the reaction Ru(acac)(CO)* → Ru(acac)* + CO* on Ru(0001), acac: acetylacetonate
functional: rev-vdW-DF2
d(Ru–C) at the transition state for the bond being cleaved: 2.34 Å
rigid-slab imaginary frequency at the first-order saddle point, given as a positive number: 90 1/cm
net Bader charge of the adsorbate at the transition state: -0.55 e
ΔZPE‡ (forward): -0.07 eV